Calculated properties

tetragonal GeO₂, (100)-oriented surface, 11.1 Å thick layer by DFT (PBEsol) -> electron affinity 6.40 eV
O1-CoO2 (P-3m1), sheet, 4 layers by DFT-LDA -> density of states within about 0.2 eV of the Fermi level 0.856 states/eV per atom, spin polarisation near the Fermi level -49.20 %, largest spin moment on one atom 0.624 μB
monoclinic Hf₂V₂CN₃ (C2/m, monoclinic), (010)-oriented surface, 6.1 Å thick layer by DFT-LDA -> work function 3.58 eV
SnHfO3 (R-3), sheet, 1 layer by BLYP (remark: doubtful: the result may have an error that comes from the set-up or the analysis) -> electron affinity 2.29 eV